Formula; Symmetry; Case; Functional; Result
rhombohedral Ti₂GaN; R3̄m; at 10 GPa; r2SCAN; minimum optical phonon frequency ω_min at the Γ point (imaginary modes negative) 148.4 cm-1
tetragonal TiNiCuSi₂; I4̄m2; -; AM05; formation energy -0.6 eV/atom